With r²SCAN+rVV10, we obtain for a tantalum adatom on copper (100) (remark: this method missed its lab check on barriers; functionals disagree on its spin) an Ea for hopping along the fast-diffusion direction of 0.738 eV and a surface exchange barrier of 0.620 eV.

With r²SCAN+rVV10, we obtain for an isolated Ti adatom on H-covered Ru(0001) (1 ML H, fcc sites) (remark: this method missed its lab check on barriers; it has partly or wholly broken a bond of the surface) an Ea for hopping along the fast-diffusion direction of 0.578 eV.